Calculated properties

| Compound | System | Theory | Remark | ¹⁷O quadrupole coupling constant (C_Q) [MHz] | Asymmetry ηQ of the quadrupole coupling tensor |
|---|---|---|---|---|---|
| underdense amorphous InGaZnO4 of density 5.53 g/cm³ | O atom (bonded to 2 In and 1 Ga; 2.60 Å from the defect) at an O vacancy (charge 0; the missing O was bonded to 1 In, 1 Ga and 1 Zn; nearest metals Ga at 1.5 Å, Zn at 1.7 Å, In at 2.1 Å, Ga at 2.8 Å and Ga at 3.3 Å) | r²SCAN | such values missed their lab check; a learned potential made the glass | 5.61 | 0.32 |